Simulation summary

Formula & System & Method & Mean bond length from Co to the ligand's O on N [Å] & Mean bond length from Co to the ligand's carbonyl O [Å] & Mean bond length from Co to water [Å] & Number of hydrogen bonds donated to the outer waters & Number of hydrogen bonds accepted from the outer waters \\
\hline
[Co(C2H4NO2)(H2O)4]+ in water & octahedral, quartet, ligand bound by 1 O on N and 1 carbonyl O, protonated at amide N; ligand, in any protonation state: acetohydroxamate & B3LYP-D4/C-PCM with 12 explicit outer waters & 2.046 & 2.128 & 2.149 & 9 & 5 \\